Simulation summary

HSE06 predicts that Be2Ge2AsP3 (space group C2) (carriers: holes) has a HSE06 hole effective mass along the lightest direction of 0.24 mₑ, a mh* in the heaviest direction (HSE06) of 0.86 mₑ, an assured hole density-of-states effective mass (HSE06) of 0.44 mₑ, a valence-band Nv*K* at the HSE06 level of 1.2, an assured hole complexity factor calculated with the HSE06 hybrid functional of 1.2 and a smallest HSE06 direct gap between the top two valence bands near the band edge of 0.03 eV.